Computed values

PBE gives molybdenum on the niobium site (Mo_Nb) in HfNbCN (R3m, no. 160) (1/7 substitution) an average DOS within approximately ±0.4 eV of the Fermi level of 0.330 states/eV per atom.